## Mn3(PO4)2 (space group P21/c)
r2SCAN+U results
nearest neighbours (P–O): 1.53 Å
nearest neighbours (Mn–O): 2.10 Å

## Li1 Na5 O2 Se1 (space group P4/mmm)
r2SCAN results
nearest neighbours (Li–O): 1.77 Å
nearest neighbours (Na–O): 2.30 Å
nearest neighbours (Na–Se): 3.00 Å

## Al3 La1 Pt1 (space group Pnma)
r2SCAN results
nearest neighbours (Pt–Al): 2.44 Å
nearest neighbours (La–Al): 3.16 Å

## CaBiOsO6 (space group P-31c)
r2SCAN results
nearest neighbours (Os–O): 1.90 Å
nearest neighbours (Bi–O): 2.26 Å
nearest neighbours (Ca–O): 2.38 Å

## Sc8FeCo2 (space group C2/m)
r2SCAN results
nearest neighbours (Sc–Co): 2.44 Å
nearest neighbours (Sc–Fe): 2.71 Å

## Al7 Mg12 Sr2 (space group P-3)
r2SCAN results
nearest neighbours (Mg–Al): 2.87 Å
nearest neighbours (Sr–Al): 3.35 Å

## Al1 Mg1 Pd2 Sr2 (space group Ibam)
r2SCAN results
nearest neighbours (Pd–Al): 2.56 Å
nearest neighbours (Mg–Pd): 2.72 Å
nearest neighbours (Sr–Pd): 3.18 Å

## Hf2 N2 O1 (space group P1)
r2SCAN results
nearest neighbours (Hf–N): 2.08 Å
nearest neighbours (Hf–O): 2.10 Å

## Ra2YPuO6 (space group Fm-3m)
r2SCAN results
nearest neighbours (Pu–O): 2.14 Å
nearest neighbours (Y–O): 2.25 Å
nearest neighbours (Ra–O): 3.10 Å

## O6 Os1 Pb2 Tl2 (space group C2/m)
r2SCAN results
nearest neighbours (Os–O): 1.94 Å
nearest neighbours (Pb–O): 2.37 Å
nearest neighbours (Tl–O): 2.56 Å

## Ge2 K1 O6 Y1 (space group C2/c)
r2SCAN results
nearest neighbours (Ge–O): 1.72 Å
nearest neighbours (Y–O): 2.18 Å
nearest neighbours (K–O): 2.74 Å

## Cr1 F6 In2 K1 (space group Pnnm)
r2SCAN+U results
nearest neighbours (Cr–F): 1.92 Å
nearest neighbours (In–F): 2.38 Å
nearest neighbours (K–F): 2.65 Å

## C<sub>9</sub>H<sub>18</sub>N<sub>2</sub>O<sub>3</sub>S (space group P-1)
r2SCAN+rVV10 results
nearest neighbours (C–H): 1.08 Å
nearest neighbours (C–N): 1.33 Å
nearest neighbours (O–S): 1.46 Å

## C<sub>9</sub>H<sub>8</sub>BrN<sub>3</sub>O (space group P-1)
r2SCAN+rVV10 results
nearest neighbours (C–H): 1.08 Å
nearest neighbours (N–N): 1.14 Å
nearest neighbours (C–O): 1.22 Å
nearest neighbours (C–C): 1.38 Å
nearest neighbours (C–Br): 1.89 Å

## manganese tetrathiomolybdate (MnMoS<sub>4</sub>) (space group P-6m2)
r2SCAN+rVV10 results
nearest neighbours (Mn–S): 2.32 Å
nearest neighbours (Mo–S): 2.41 Å

## Am3 Mn2 O14 Sb3 (space group R-3m)
r2SCAN+U results
nearest neighbours (Sb–O): 1.95 Å
nearest neighbours (Mn–O): 2.04 Å
nearest neighbours (Am–O): 2.34 Å